compound	space group	case	functional	elastic constant C44 [GPa]	Poisson's ratio (Hill)	longitudinal sound velocity v_l (polycrystalline) [km/s]	polycrystalline transverse sound velocity [km/s]	Debye temperature (elastic) [K]
Ru2NiAl4	R-3m	-	MACE-MPA-0 (machine-learned potential)	65.74	0.307	6.525	3.446	471.6
Zr4C2AsSe	P-6m2, no. 187	-	PET-MAD-S 1.6 (machine-learned potential)	121.6	0.216	6.435	3.872	501.4
Ta3Ge	I-4	-	PET-MAD-S 1.6 (machine-learned potential)	69.50	0.312	4.373	2.287	294.8
Fr2HfH6	P-3m1	-	PET-MAD-S 1.6 (machine-learned potential)	6.98	0.265	1.928	1.090	129.3
PtPd2Tl	P4/mmm, no. 123	-	PET-OMat-S (machine-learned potential)	56.27	0.384	3.607	1.566	204.5
Fe9Al2Pt	P-3m1, no. 164	fixed Fe9Al2In cell	PET-OMat-S (machine-learned potential)	33.10	0.373	4.679	2.108	302.9
TaMo7	P4/mmm, no. 123	-	EAM (force field)	110.5	0.304	6.093	3.235	428.4
CdCN2	P6_3/mmc, no. 194	-	PET-OMat-S (machine-learned potential)	16.30	0.361	5.140	2.396	335.5
Ru3RhCo3	R3m	-	MACE-MPA-0 (machine-learned potential)	125.5	0.266	6.420	3.627	512.4
BaTeSe2	P4mm, no. 99	-	PET-OMat-S (machine-learned potential)	7.70	0.339	3.174	1.566	163.9
SrCu2O4	I4_1/a, no. 88	-	SevenNet-0 (machine-learned potential)	38.00	0.355	5.355	2.541	367.4
Rb2Cd2SbBi	P4mm	-	PET-MAD-S 1.6 (machine-learned potential)	9.77	0.255	2.495	1.430	144.3
Pt5PbGe	P4/mmm, no. 123	-	MACE-MPA-0 (machine-learned potential)	41.02	0.390	3.720	1.580	205.9
PbMn2F6	P-31m, no. 162	-	SevenNet-l3i5 (machine-learned potential)	28.88	0.350	4.285	2.058	272.4
Mg2ZrCu	I4/mmm, no. 139	-	PET-OMat-S (machine-learned potential)	47.48	0.273	5.096	2.846	352.0
Mn2CoInN	P4/mmm, no. 123	-	SevenNet-l3i5 (machine-learned potential)	34.96	0.349	5.441	2.617	383.2